Computed values

RaAgSCl (P4/nmm) | PBEsol | Debye temperature (elastic) 177.3 K